compound	symmetry	functional	reflectivity at 450 nm [%]	reflectivity at 550 nm [%]	reflectivity at 633 nm [%]	reflectivity at 650 nm [%]
LaAg8Sn3	P3m1	r²SCAN	69	70	74	74
TiCr4Al	No. 216	r²SCAN	57	67	64	65
Pt3Al2	No. 164	r²SCAN	54	60	62	63
ZrNi2In5	No. 139	r²SCAN	54	54	55	55
Mg3RhSn	No. 63	r²SCAN	56	53	48	48
Fe6NiIr	No. 65	r²SCAN	53	55	56	57
Rh3Ga2Al2	No. 166	r²SCAN	48	56	55	55
ScIrPdZn	No. 216	r²SCAN	44	56	61	62
Sc2HfPt3Ge3	Amm2	r²SCAN	42	44	46	46
HfNb3C4	No. 65	r²SCAN	34	35	43	45
Hf4MnCu	P4/mmm	r²SCAN	50	51	55	55
Sr2Pd4CuSi3	P-4m2	r²SCAN	44	57	64	65
ZrPtGa2	Cmcm	r²SCAN	54	49	53	53
MgRhPt3	No. 63	r²SCAN	66	67	68	68
Sr2MgPd4Al3	No. 115	r²SCAN	61	74	72	74
Hf2ZrBi	No. 11	r²SCAN	45	46	49	50
ordered Ba0.5Sr0.5GaAl	No. 99	r²SCAN	54	59	57	57
La4Ga2N	I4/mmm	r²SCAN	49	48	51	52
Nb4Rh	No. 69	r²SCAN	55	59	65	67
Mg2AgAu	No. 123	r²SCAN	81	85	85	85
YTh3P4	No. 221	r²SCAN	30	24	19	17
La3Pd7Ga2	I4/mmm	r²SCAN	46	48	47	46
La12Ni6Si	No. 204	r²SCAN	52	55	57	58
MgNi4Sn	No. 216	r²SCAN	49	53	63	64